DFT results

When ordered Cd₀.₅Zn₀.₅S (P3m1) (ε_biax = +0.5% in the (0001) plane) is calculated with Stillinger-Weber (force field), the E_strained − E_unstrained is 0.535 meV atom⁻¹ and the ⟨σ∥⟩ (tension positive) is 0.765 GPa.
When Sc2InAlGaN5 (Cm) (-1.5% biaxial strain in the (001) plane) is calculated with PBE, the length of lattice vector a is 10.12 angstrom, the lattice parameter b is 3.066 angstrom, the unit-cell parameter c is 7.768 angstrom, the theoretical density is 5.699 g/cm3, the mean nearest-neighbour distance is 2.091 angstrom and the minimum first-shell distance around Ga is 2.048 angstrom.
We ran LDA on GaAl₂B₃N₆ (Cm) and found that its calculated direct band gap is 2.129 eV.
When ordered Hf₀.₅Zr₀.₅S₂ (P2/m) is calculated with LDA (remark: doubtful: it includes the strain energy of another functional's geometry), the E_f is -1.70 eV atom⁻¹.